compound, symmetry, system, method, result
MnGeAl, P4/nmm, keeping the MnCoAl lattice, GGA-PBEsol, computed E_gap 0.00 eV
Al3InAsBi3, Pmm2, -, GGA-PBEsol, polycrystalline shear wave velocity 1.957 km/s; elastic Debye temperature θD 207.1 K